Computed values

compound  space group  case  theory  remark  magnetic moment [μB per atom]
Al3 Fe1 Ni4  Cmmm  -  HSE  not the ground state  0.59
Gd2 Tl1(11-20) surface  P6<sub>3</sub>/mmc  thickness t = 5.4 Å  GGA-PBEsol  -  5.03